Task: estimate the r2SCAN+U and HSE06 result for La2ScVO6 [P21/c].
Answer: strongest infrared line 335 cm-1, strongest infrared line's intensity 1445 km/mol, total infrared intensity 10925 km/mol and highest polar longitudinal frequency 689 cm-1

Task: estimate the r2SCAN meta-GGA result for La4Bi2O9 [P1].
Answer: strongest infrared line 292 cm-1, strongest infrared line's intensity 1600 km/mol, total infrared intensity 13524 km/mol and highest polar longitudinal frequency 604 cm-1

Q: What does r2SCAN+rVV10 and r2SCAN give for Ba2SnS4 [Ama2]?
A: The strongest infrared line is 228 cm-1, the strongest infrared line's intensity is 292 km/mol, the total infrared intensity is 2110 km/mol and the highest polar longitudinal frequency is 367 cm-1.

Task: estimate the r2SCAN meta-GGA result for PbAs2O6 [P-31m].
Answer: strongest infrared line 496 cm-1, strongest infrared line's intensity 3461 km/mol, total infrared intensity 7016 km/mol and highest polar longitudinal frequency 756 cm-1